We ran CCSD(T)//ωB97X-D3(BJ) on the gas-phase dissociative ionization e⁻ + c-Si6H12 → H11Si6 (SMILES [SiH]1[SiH2][SiH2][SiH2][SiH2][SiH2]1) + H⁺ + 2 e⁻ (parent molecule: cyclohexasilane) (remark: not checked against measurements) and found that its 0 K thermochemical threshold energy is 17.21 eV. When a hydroxyl's O at interstitial H (charge +1) in amorphous-phase Ga₂O₃ is calculated with r²SCAN with a full core hole (remark: such values missed their lab check; a learned potential made the glass; some sites include a lasting rearrangement of the glass), the O K-edge onset (σ = 0.25 Mb, 1 eV broadening, calibrated to expt. ZnO peak, avg. of 16 sites) is 534.17 eV, the 16-site minimum of the O K-shell photoabsorption threshold E_th (0.25 Mb crossing, 1 eV smearing, calibrated to the experimental ZnO peak position) is 533.70 eV, the max E_onset of the O K edge (16 sites, σ_abs = 0.25 Mb, broadening 1 eV, aligned to exp. ZnO peak) is 534.59 eV, the 1σ width of the distribution of O K-edge absorption onset energies over 16 sites is 0.27 eV, the 16-site mean of the normalised first moment M_1/M_0 of the O K-edge XAS (528–548 eV integration window, 1 eV broadening, calibrated against the measured ZnO peak) is 539.69 eV and the O K-edge XANES centroid energy (min. of 16 sites, range 528–548 eV, broadening 1 eV, calibrated to the expt. ZnO peak) is 539.29 eV. When the gas-phase reaction PF3 → PF2 + F is calculated with optB88-vdW//PBE0-D3(BJ), the ΔH_rxn at 298 K is 549.1 kJ/mol. When gaseous CHCCCH (partial pressure 10 Pa in 100 Pa of N₂) is calculated with unimolecular rate theory on PBE0-D3(BJ) (remark: the same calculation in ωB97M-V missed its lab check on main-group rates; faster routes may be missing), the common logarithm of the upper bound to the total one-step unimolecular thermal decomposition rate in s⁻¹ at 100 °C is -57.1, the common logarithm of the upper bound to the total one-step unimolecular thermal decomposition rate in s⁻¹ at 200 °C is -41.4, the common logarithm of the upper bound to the total one-step unimolecular thermal decomposition rate in s⁻¹ at 300 °C is -31.1 and the common logarithm of the upper bound to the total one-step unimolecular thermal decomposition rate in s⁻¹ at 400 °C is -24.0. We ran ωB97X-D3(BJ) on gaseous Zn(SMe) (name: (methanethiolato)zinc) and found that its Hirshfeld charge on Zn is 0.24 e, its Hirshfeld charge on the methanethiolato ligand is -0.25 e, its Hirshfeld ρ_s(Zn) is 0.77 and its Hirshfeld spin population on the methanethiolato ligand is 0.23. We ran ωB97M-V//ωB97X-D3(BJ) on gaseous W(PF3)⁻ (anion of: (trifluorophosphine)tungsten) (remark: a ground state's spin is unsure) and found that its ground-state spin multiplicity (2S + 1) is 2. When HfCl4 adsorbed on a full inhibitor layer of acetic acid (bound by AcOH + OH* → C2H3O2* + H2O; 3.8 per nm²) on disordered RuO2 layer on Ru(0001), with 3.8 OH per nm² (a model of ruthenium's native oxide) (1.57 nm² cell) is calculated with rev-vdW-DF2//r²SCAN+rVV10 (remark: not checked against measurements; its electronic state is in doubt; one patch of a glass that a learned potential made), the molecular adsorption energy (negative if bound) is -1.60 eV. When an O atom (of a hydroxyl; neighbours Zn at 2.10 Å (which has 4 O), In at 2.25 Å (6 O), In at 2.32 Å (6 O); H at 0.973 Å; 0.97 Å from the defect) at interstitial H (charge +1; as a hydroxyl; nearest metals Zn at 2.3 Å, Zn at 2.5 Å, In at 2.5 Å, In at 2.7 Å and In at 2.9 Å) in amorphous In-Ga-Zn-O (In:Ga:Zn = 5:1:6) (broadened by 1 eV, energy scale aligned to the experimental peak of ZnO) is calculated with LAK with a full core hole on r²SCAN geometries (remark: not checked against measurements; a learned potential made the glass), the oxygen K-edge photoabsorption cross section at peak 1 of 2 is 1.34 Mb and the X-ray absorption cross-section σ at the 2nd of 2 O K-edge peaks is 1.10 Mb. We ran HSE06 (partly with r²SCAN force constants) + T-matrix and Boltzmann transport on Zn-site Si in zinc(II) oxide (ZnO) (+2 charge state, 1 × 10²⁰ defects per cm³, at 300 K within the relaxation time approximation, excluding scattering by free carriers) (remark: the same calculation in r2SCAN missed its lab check on dopants that give free carriers; the defect's scattering is probably a little low) and found that its phonon frequency at 50% thermal conductivity accumulation is 1.7 THz and its phonon mean-free-path threshold below which 50% of heat conduction occurs is 200 nm. We ran ωB97X-D3(BJ) on gaseous IrO2H (name: hydridodioxoiridium) and found that its Ir–O distance (center to ligand) is 1.669 Å, its r(Ir-H) is 1.581 Å, its hydrogen–iridium–oxygen angle is 106 ° and its O-Ir-O bond angle is 148 °. When the reaction SiHCH2CHCH2* → SiCH2CHCH2* + H* on Si-terminated CoSi2(111) is calculated with harmonic transition-state theory on RPBE//rev-vdW-DF2, the base-10 logarithm of the forward reaction rate constant in s⁻¹ at 200 °C is 6.7, the base-10 logarithm of the forward reaction rate constant in s⁻¹ at 300 °C is 8.0, the base-10 logarithm of the forward reaction rate constant in s⁻¹ at 400 °C is 8.9 and the log10(k_rev/s⁻¹) at 300 °C, per site at unit coverages is 1.7. When gaseous CrOCl4 (name: tetrachlorooxochromium) is calculated with ωB97M-V//ωB97X-D3(BJ) (remark: not checked against measurements), the E(neutral) − E(anion) at the anion's equilibrium geometry is 5.75 eV. We ran transition-state theory on ωB97M-V//r²SCAN+rVV10 on the reaction PH3 → PH2* + H* (opening one of the surface's Si-Si bonds) on Si(100)-(2×1), with one H on each dimer atom (1.18 nm² cell, gas at 10 Pa) (remark: r2SCAN+rVV10 missed its lab check on sticking probabilities; the product can fall back, so it assumes a further step that takes 1 s) and found that its log10 of the site-normalised net rate (s⁻¹) at 150 °C, parallel reactions not considered is -17.4, its log10 of the site-normalised net rate (s⁻¹) at 250 °C, parallel reactions not considered is -13.9, its log10 of the site-normalised net rate (s⁻¹) at 350 °C, parallel reactions not considered is -11.4 and its log10 of the site-normalised net rate (s⁻¹) at 450 °C, parallel reactions not considered is -9.6. We ran HSE06 on r²SCAN geometries on an H atom (neighbours Zn at 1.67 Å (which has 3 O), Zn at 1.68 Å (4 O); nearest O at 2.91 and 2.95 Å) at an O vacancy holding one H (charge 0; as H on metal; the missing O was bonded to 1 In and 2 Zn; nearest metals Zn at 1.8 Å, Zn at 2.2 Å, Zn at 2.8 Å, In at 3.0 Å and Zn at 3.3 Å) in amorphous In-Ga-Zn-O (In:Ga:Zn = 1:1:2) (remark: a learned potential made the glass; it may ionize in a larger cell; this form is never the stable one in HSE06) and found that its s-channel spin population in the atom's projector augmented-wave sphere is 0.006 electrons. When the gas-phase dissociation Si(OMe)2(OiPr)⁺ → Si(OMe)2⁺ + OiPr is calculated with ωB97M-V//ωB97X-D3(BJ) (remark: not checked against measurements), the dissociation energy D_0 is 5.52 eV. When an O atom (bonded to 2 In, 1 Ga and 1 Zn at 2.00 to 2.16 Å) in low-density amorphous InGaZnO₄ (5.53 g/cm³) (pristine, quenched model 6) is calculated with r2SCAN (remark: such values missed their lab check; a learned potential made the glass), the electric quadrupole coupling constant C_Q of the O-17 nucleus is -3.04 MHz and the η_Q is 0.28. We ran ωB97M(2)//PBE0-D3(BJ) on the gas-phase reaction MoO2Cl2 → MoOCl2 + O (remark: not checked against measurements) and found that its reaction enthalpy for bond cleavage at 298 K is 609.4 kJ/mol. We ran harmonic transition-state theory on optB88-vdW//rev-vdW-DF2 on the N₂H₄* → 2 NH₂* step on Rh(111) bearing an adlayer of 3.0 CH₂CHCH₂/nm² (lateral cell area: 1.01 nm²) (remark: the same calculation in rev-vdW-DF2 missed its lab check on clean surfaces' barriers) and found that its base-10 logarithm of the forward reaction rate constant in s⁻¹ at 200 °C is 9.6, its base-10 logarithm of the forward reaction rate constant in s⁻¹ at 300 °C is 10.1, its base-10 logarithm of the forward reaction rate constant in s⁻¹ at 400 °C is 10.4 and its log10(k_rev/s⁻¹) at 300 °C, per site at unit coverages is -2.1. When Si-site Mn in beta-trisilicon tetranitride (No. 176) (lowest-energy configuration for each charge state) is calculated with DD-r²SCAN (remark: the supercell may bias an open shell's anisotropy; not checked against measurements), the dE_f/dε_∥ ((001) biaxial strain, tension positive, charge state -2, E_F = E_VBM) is -270 meV/%, the strain sensitivity of the defect formation energy under [100] uniaxial tensile stress, signed minimum over orientations (q = -2, Fermi level at VBM) is -119 meV/% and the formation energy change per unit tensile strain under [100] uniaxial stress, highest value over orientations, q = -2, E_F at the valence band maximum is -27 meV/%. When the coherent (101̄1) twin boundary in yttrium (Y) (No. 194) is calculated with r2SCAN (remark: not checked against measurements), the fault energy per unit area is 58.2 mJ/m². When a pair of neutral K and In atoms in vacuum (lowest-energy electronic solution found, head-on encounter, energy as E_CM) is calculated with scalar-relativistic LDA (remark: not checked against measurements), the distance of closest approach at 1000 eV is 0.593 Å and the distance of closest approach at 3000 eV is 0.4021 Å. When the gas-phase reaction SiH2(NMe2)2 + HF → SiHF(NMe2)2 + H2 is calculated with PBE0-D3(BJ), the imaginary frequency of the transition state (absolute value) is 833 cm^-1, the d_TS(F-H), breaking bond is 1.116 Å, the d_TS(Si-H), breaking bond is 1.684 Å, the H-H distance of the forming bond at the TS is 1.047 Å and the r‡(Si···F), forming is 2.006 Å. When N-site P in GaAl₇N₈ (No. 8) (ordered alloy structure, 2a position with a local environment of 3 Al and 1 Ga at distances averaging 1.91 Å, each μ fixed at its elemental reference value) is calculated with HSE06 (remark: an unsure finite-size correction; not checked against measurements), the defect formation energy ΔH_D,q (q = +6, E_F = E_V) is 1.48 eV. When the reaction SiH4 → SiH3* + H* (dissociative adsorption) on clean TiN(100) (lateral cell area of 1.16 nm²) is calculated with RPBE//r²SCAN+rVV10 (remark: not checked against measurements; its electronic state is in doubt), the pre-reaction adsorption energy, negative when bound is 0.29 eV and the energy of reaction, from isolated reactants to product is 0.53 eV.